r2SCAN ΔSCF on HSE06 geometries predicts that a Si atom (bonded to 3 O at 1.65 to 1.69 Å and 1 Si at 2.56 Å; 1.4 Å from the defect's centre; 5.6 Å into the amorphous SiO2 from the interface at the Si face (0001) of 4H-SiC) at an O vacancy (charge 0; 5.4 Å into the amorphous SiO2 from the interface at the C face (000-1) of 4H-SiC) in a stack of nitrided SiO$_{2}$ layer on the basal faces of 4H-SiC (remark: atoms' shifts narrowly missed their lab check; one small model of the interface; the frozen core made Si's shifts 12% too large in test molecules; includes this model's interface dipole) has a Si 2p core-level shift relative to the mean binding energy inside defect-free 4H-SiC of 2.52 eV.